Simulation summary

HSE06 hybrid DFT gives a titanium–yttrium defect pair (Ti_Al–Y_Al) in wurtzite aluminium nitride [P63mc, no. 186] (charge 0, spin 1/2, about Cs symmetry, nucleus: Al with 4 N at 1.84 to 1.91 Å, 3.22 Å from the atom with the most spin, mean of 2 alike) (remark: the isotropic part lacks core polarization) an isotropic ²⁷Al HFCC of 1.85 MHz and a ²⁷Al anisotropic hyperfine constant b (A∥ = a + 2b) of 0.64 MHz.